monoclinic β-Ga₂O₃ (C2/m) with 1.67% of the O atoms replaced by Cl (9.5×10²⁰ cm⁻³), periodic array of neutral dopants, site beside 3 Ga (1 of them tetrahedral), at the undoped r2SCAN lattice, no spin-orbit coupling; HSE06 on r2SCAN geometries (remark: not checked against measurements); electron Fermi energy referenced to the conduction band edge: 1.062 eV
SnO₂:F (P42/mnm, 1.04% of O sites, [F] = 5.7×10²⁰ cm⁻³), regularly spaced neutral dopants, constrained to the pristine r2SCAN cell, no SO coupling; LAK on r2SCAN geometries (remark: not checked against measurements); E_F relative to the CB edge (undoped host, rigid bands, equal number of added electrons): 0.861 eV; electronic density of states at E_F from the undoped band structure, rigidly filled with the same number of conduction electrons: 1.2e+21 per eV per cm³
Si₃Ge in the P-4m2 structure with 2.08% substitution of Si by Bi (7.5×10²⁰ cm⁻³), ordered alloy, periodic array of neutral dopants, site beside 2 Si and 2 Ge, at the undoped r2SCAN lattice, site symmetry mm2, no spin-orbit coupling; DFT (r2SCAN) (remark: not checked against measurements; another form is close in energy, and other methods may prefer it; the sampled k-points may miss some valleys); electron Fermi energy referenced to the conduction band edge: 0.345 eV
Mo-substituted ZnO (P63mc, Zn-site dopant fraction 6.25%, dopant concentration 2.6×10²¹ cm⁻³), regularly spaced neutral dopants, constrained to the pristine r2SCAN cell, no SO coupling; DFT (r2SCAN) (remark: not checked against measurements); E_F relative to the CB edge (undoped host, rigid bands, equal number of added electrons): 1.769 eV; electronic density of states at E_F from the undoped band structure, rigidly filled with the same number of conduction electrons: 3.3e+21 per eV per cm³
4H-SiC (P63mc) with P on 2.78% of the C sites (1.3×10²¹ cm⁻³), periodic array of neutral dopants, site beside 4 Si (hexagonal), at the undoped r2SCAN lattice, site symmetry 3m, no spin-orbit coupling; DFT (r2SCAN) (remark: not checked against measurements; another form is close in energy, and other methods may prefer it); height of the Fermi level above the conduction band bottom in the undoped crystal with the same free-electron density and a uniform neutralising background: 0.379 eV
SiC (polytype 3C, space group F-43m, dopant Sb, C-site dopant occupancy 3.12%, concentration 1.5×10²¹ cm⁻³), regularly spaced neutral dopants, constrained to the pristine r2SCAN cell, no SO coupling; TASK on r2SCAN geometries (remark: not checked against measurements); height of the Fermi level above the conduction band bottom in the undoped crystal with the same free-electron density and a uniform neutralising background: 0.691 eV
Si-substituted ZnO (P63mc, Zn-site dopant fraction 6.25%, dopant concentration 2.6×10²¹ cm⁻³), regularly spaced neutral dopants, constrained to the pristine r2SCAN cell, no SO coupling; DFT (r2SCAN) (remark: not checked against measurements; the Fermi level is uncertain); electron Fermi energy referenced to the conduction band edge: 2.295 eV
Se-substituted GaAs (F-43m, As-site dopant fraction 6.25%, dopant concentration 1.4×10²¹ cm⁻³), regularly spaced neutral dopants, constrained to the pristine r2SCAN cell, no SO coupling; LAK on r2SCAN geometries (remark: not checked against measurements; the Fermi level is uncertain; the sampled k-points may miss some valleys); electron Fermi energy referenced to the conduction band edge: 0.755 eV
InGaZnO4 (R3m) with Ge on 25% of the Ga sites (3.1×10²¹ cm⁻³), crystal with Ga and Zn in separate layers, periodic array of neutral dopants, at the undoped r2SCAN lattice, no spin-orbit coupling; HSE06 on r2SCAN geometries (remark: not checked against measurements); height of the Fermi level above the conduction band bottom in the undoped crystal with the same free-electron density and a uniform neutralising background: 2.116 eV
Ge-substituted InAs (F-43m, In-site dopant fraction 6.25%, dopant concentration 1.1×10²¹ cm⁻³), neutral dopants in a periodic supercell, lattice constants fixed at the undoped r2SCAN+rVV10 values, without SOC; HSE06 on r2SCAN geometries (remark: not checked against measurements; the sampled k-points may miss some valleys); height of the Fermi level above the conduction band bottom in the undoped crystal with the same free-electron density and a uniform neutralising background: 1.519 eV
B-substituted ZnO (P63mc, Zn-site dopant fraction 6.25%, dopant concentration 2.6×10²¹ cm⁻³), regularly spaced neutral dopants, constrained to the pristine r2SCAN cell, no SO coupling; LAK on r2SCAN geometries (remark: not checked against measurements); height of the Fermi level above the conduction band bottom in the undoped crystal with the same free-electron density and a uniform neutralising background: 1.746 eV
heavily doped GaAs (F-43m) with 3.12% substitution of As by Te ([Te] = 6.9×10²⁰ cm⁻³), regularly spaced neutral dopants, constrained to the pristine r2SCAN cell, no SO coupling; LAK on r2SCAN geometries (remark: not checked against measurements); E_F relative to the CB edge (undoped host, rigid bands, equal number of added electrons): 0.593 eV; electronic density of states at E_F from the undoped band structure, rigidly filled with the same number of conduction electrons: 4.2e+21 per eV per cm³